Calculated properties

With DFT (r2SCAN), we obtain for TaIn2 (P6222) a volume per atom of 21 A^3/atom.

Calculations on Ca3Mn2CoRu3As6 (F222) with DFT (r2SCAN) (remark: doubtful) yield a DOS within ~0.4 eV of EF of 0.474 states/eV per atom, a degree of spin polarisation around EF of -0.51 % and a largest on-site spin moment of 3.001 μ_B.

With PBEsol+D3(BJ), we obtain for MgAlInS2Te2 (C2) a hole effective mass (harmonic mean over directions) of 0.354 m_0.

Calculations on YZnSn (P6_3/mmc) (+1% biaxial strain in the (0001) plane) with DFT-PBEsol yield a volume per atom of 22 A^3/atom.

With SOGGA, we obtain for GaBi5 (C2/c) (at 6 GPa) a DOS within ~0.4 eV of EF of 0.517 states/eV per atom.

With PBEsol+DMFT, we obtain for W2FePt9 (P4/mmm) a highest long-lived on-site d-electron moment in the paramagnetic (PM) phase of 2.790 μ_B and a maximum instantaneous local moment of a d shell of 2.897 μ_B.

With rev-vdW-DF2, we obtain for H2Ca2O3 (P-3m1) a bulk modulus B0 of 42 GPa.

Calculations on MnSe2 (P-3m1) with DFT (LDA) yield an orbital moment m_orb of the most strongly magnetic element of 0.020 μ_B.

With DFT-PBEsol, we obtain for NbMoIr2Co4 (Amm2) a bulk modulus B0 of 299 GPa.

Calculations on NaCdPS4 (I-4) with DFT (r2SCAN) yield a hole effective mass (harmonic mean over directions) of 1.694 m_0.

With DFT-PBEsol, we obtain for CaCoNi3O8 (R-3m) a C13 of 44.66 GPa, a C33 of 110.5 GPa, a C44 of 24.52 GPa, a largest on-site spin moment of 0.219 μ_B, a νH of 0.304 and an aggregate compressional wave velocity VP of 5.986 km/s.

With PET-OMat-S (machine-learned potential), we obtain for ordered Mg0.5Zn0.5O (Cm) (-1.6% biaxial strain in the (001) plane) a volume per atom of 12 A^3/atom.

With SCAN+rVV10, we obtain for LT-TiPtGe (+3.6% shear strain between [001] and [110]) (remark: doubtful) an electron band mass of 0.58 m_0.

With HSE06+D3, we obtain for H5NCl2 (Imm2) (+5.4% shear strain between [010] and [001]) a computed energy band gap of 6.8 eV.

Calculations on ZnAl2S2TeSe (P1) with DFT-PBEsol yield a computed minimum vertical band gap of 2.132 eV.

With MACE-MPA-0 (machine-learned potential), we obtain for CaO2 (I4/mmm) a volume per atom of 13 A^3/atom.